compound; theory; remark; activation energy for migration of the Mn interstitial or interstitialcy along [001] [eV]
grain boundary diffusion of Mn along the Σ5 (310)[001] symmetric tilt grain boundary in fcc Ir; DFT (PBEsol); "the same calculation in r2SCAN missed its lab check; may depend on the cell's width"; 1.24